Computed values

clean germanium (001) surface with a 2×1 reconstruction, reaction AsCl3(g) → AsCl2* + Cl* (dissociative adsorption; the two halves go to the two atoms of one dimer) at whichever two nearby dimer atoms give the lowest path (bare Ge and bare Ge), surface cell area 2.56 nm²; HSE06-D3(BJ)//r2SCAN+rVV10 (remark: not checked against measurements); adsorption energy before reaction (negative if bound) -0.73 eV; product energy referenced to the separated reactants -2.70 eV
hydroxylated α-cristobalite SiO2(101) (4.9 OH/nm², single silanols), etch step (*O)3SiBr + HF(g) → (*O)3SiF + HBr(g) (HF replacing Br), 1.63 nm² supercell; HSE06-D3(BJ)//r2SCAN+rVV10 with a ωB97M-V cluster correction (remark: not checked against measurements); reactant adsorption energy (negative if bound) -0.58 eV
Si(110):H (1 H per top Si), etch step (*Si)(*SiH)2Si• + SF4(g) → (*Si)(*SiH)2SiF + SF3(g) (the dangling bond taking F from SF4), 1.25 nm² supercell; HSE06-D3(BJ)//r2SCAN+rVV10 with a CCSD(T) cluster correction (remark: not checked against measurements); reactant adsorption energy (negative if bound) -0.13 eV
LaF3 (0001) surface, ligand transfer F* + NbCl5 → Cl* + NbFCl4, which hands Cl to a top La atom (originally bonded to 9 F), surface unit cell of 1.33 nm²; RPBE//r2SCAN+rVV10 (remark: not checked against measurements); adsorption energy before reaction (negative if bound) -0.03 eV; E_rxn, isolated reactants to isolated products -0.20 eV; ΔE_rxn (separated reactants → adsorbed products, before desorption) 1.07 eV; product desorption energy -1.27 eV
hydroxylated α-Al2O3(0001) surface bearing 15.3 bridging OH per nm², reaction O-H* + GeF4 → O-GeF3* + HF (first ligand exchange), 1.37 nm² surface cell; r2SCAN+rVV10 (remark: not checked against measurements); reactant adsorption energy (negative if bound) -1.54 eV; E(separated products) − E(separated reactants) -0.46 eV; E(separated products) − E(separated reactants) at the best site found -1.07 eV; energy of the adsorbed products relative to the separated reactants, prior to desorption -1.14 eV; desorption energy of the gas-phase product 0.68 eV
Si0.5Ge0.5(100)-(2×1) with one Cl per dimer atom, etch step (*Ge)2(*GeCl)SiCl + Cl(g) → (*Ge)(*GeCl)SiCl2 + *Ge• (Cl• breaking the Si-Ge back bond, from the Si side), initial bond lengths at one Si site: Si–Cl 2.04 Å, Si–Ge 2.38, 2.39, 2.46 Å, cell area 1.22 nm²; RPBE//r2SCAN+rVV10 (remark: not checked against measurements; one random arrangement of the alloy; without the halogen atom's spin-orbit coupling); adsorption energy before reaction (negative if bound) -0.13 eV
hydroxylated anatase TiO2(001) (4.7 terminal OH nm⁻²), reaction OH* + HCOOH → O2CH* + H2O (surface group's replacement), surface cell area 1.28 nm²; rev-vdW-DF2//r2SCAN+rVV10 (remark: not checked against measurements); adsorption energy before reaction (negative if bound) -0.80 eV; energy of reaction between isolated reactants and isolated products 0.10 eV; ΔE_rxn from the separated reactants to the adsorbed products, prior to desorption -0.43 eV; desorption energy of the gaseous product 0.53 eV
hydroxylated β-Ga2O3(010), with 5.8 terminal OH and 5.8 bridging OH per nm², reaction O-H* + ZrCp(NMe2)3 → O-Zr(C5H5)(NMe2)2* + HNMe2 (first ligand exchange), 1.37 nm² cell; RPBE//r2SCAN+rVV10 (remark: not checked against measurements); adsorption energy before reaction (negative if bound) 0.43 eV; energy of reaction between isolated reactants and isolated products -0.13 eV; energy of the separated products relative to the separated reactants, at the best site found 0.49 eV; ΔE_rxn from the separated reactants to the adsorbed products, prior to desorption 0.94 eV; desorption energy of the gaseous product -1.07 eV
H-passivated Ge(001)-(2×1), reaction Cl(g) + H* → HCl(g) (abstraction by a radical) at a surface Ge atom, surface cell area 2.56 nm²; rev-vdW-DF2//r2SCAN+rVV10 (remark: not checked against measurements; an electron probably moves on adsorption; other bonds change too; the surface has already gained unpaired spins); adsorption energy before reaction (negative if bound) -1.89 eV
β-Si3N4(0001) surface with 6.0 F atoms and 6.0 NH groups per nm², etch step (*N)SiF3 + HCl(g) → *NH + SiClF3(g) (HCl breaking the last Si-N back bond; once the site has reacted with 2 HF), 1.50 nm² supercell; r2SCAN+rVV10 (remark: not checked against measurements); reactant adsorption energy (negative if bound) -0.30 eV; E(separated products) − E(separated reactants) -0.22 eV; ΔE (separated reactants → adsorbed products) -0.56 eV; desorption energy of the gas-phase product 0.34 eV
a-HfO2 at a surface coverage of 6.7 OH/nm², reaction O-H* + AlMe2Cl → O-AlMeCl* + CH4 (first ligand exchange), 1.19 nm² surface cell; rev-vdW-DF2//r2SCAN+rVV10 (remark: not checked against measurements; includes a rearrangement of the surface; one patch of a glass that a learned potential made; other bonds change too); reactant adsorption energy (negative if bound) -2.01 eV
unpassivated clean GaAs(110) surface, reaction H2Se(g) → SeH* + H* (dissociative adsorption; SeH goes to the Ga atom and H to the As atom) at two bonded surface atoms (bare Ga and bare As), surface cell area 1.35 nm²; rev-vdW-DF2//r2SCAN+rVV10 (remark: not checked against measurements); adsorption energy before reaction (negative if bound) -0.77 eV; product energy referenced to the separated reactants -0.94 eV
clean (001) facet of m-ZrO2, etch step CF3I(g) → CF3 (on 1 O and 1 Zr) + I (on 2 Zr), with the surface's O-Zr formed (CF3I breaking its C-I bond), surface unit cell of 1.07 nm²; HSE06-D3(BJ)//r2SCAN+rVV10 (remark: not checked against measurements; the surface is metastable, as it has a lower form); adsorption energy before reaction (negative if bound) -0.77 eV; energy of reaction, separated reactants to product -2.90 eV